| Formula | Space group | Theory | Remark | Energy relative to the composition-weighted average of K2AuI5 and K2AuBr5 in their C2/m forms [meV per atom] |
|---|---|---|---|---|
| AuK2IBr4 | No. 12 | mBEEF | doubtful: it includes the strain energy of another functional's geometry | 18.86 |
| K2AuI3Br2 | P-1 | hybrid DFT (HSE06) | - | 3.056 |